First-principles data

C2La2Mo [#62] | r2SCAN | mean interband ε″ (800–2500 nm): 22
Au2BaInS4 [#23] | r2SCAN+rVV10 | mean interband ε″ (800–2500 nm): 5.6
Rh2RuTi3 [#123] | r2SCAN | mean interband ε″ (800–2500 nm): 27
Y4BTe3 [Cmmm] | r2SCAN+rVV10 | mean interband ε″ (800–2500 nm): 7.5
Ti3GaC [P2/m] | r2SCAN | mean interband ε″ (800–2500 nm): 24
BaIrSn [#12] | r2SCAN | mean interband ε″ (800–2500 nm): 23
PdZn2Zr3 [#99] | r2SCAN | mean interband ε″ (800–2500 nm): 35
Al7Ba2Zn [#115] | r2SCAN | mean interband ε″ (800–2500 nm): 28
AlGa5Y2 [#139] | r2SCAN | mean interband ε″ (800–2500 nm): 27
Au3La2Rh [#25] | r2SCAN | mean interband ε″ (800–2500 nm): 32
CuIrTi [#63] | r2SCAN | mean interband ε″ (800–2500 nm): 40
Pd2PtZn [#123] | r2SCAN | mean interband ε″ (800–2500 nm): 35
As3Sb [#59] | r2SCAN | mean interband ε″ (800–2500 nm): 42
Zr3SnC2 [P63/mmc] | r2SCAN | mean interband ε″ (800–2500 nm): 25
CaGeRu2Si [#107] | r2SCAN | mean interband ε″ (800–2500 nm): 29
GaGePtSc [#38] | r2SCAN | mean interband ε″ (800–2500 nm): 29
Ir2LaPSn [#129] | r2SCAN | mean interband ε″ (800–2500 nm): 26
Ir9PtRh2 [#123] | r2SCAN | mean interband ε″ (800–2500 nm): 58
AuCuTi [#107] | r2SCAN | mean interband ε″ (800–2500 nm): 28
Ni2P2Ti [#164] | r2SCAN | mean interband ε″ (800–2500 nm): 20
CaNbRh2 [#123] | r2SCAN | mean interband ε″ (800–2500 nm): 28
Co2RuGaC [P4/mmm] | r2SCAN | mean interband ε″ (800–2500 nm): 26
Hf2WZn [#123] | r2SCAN | mean interband ε″ (800–2500 nm): 28
Sc3Ni2Sn4 [C2/m] | r2SCAN | mean interband ε″ (800–2500 nm): 27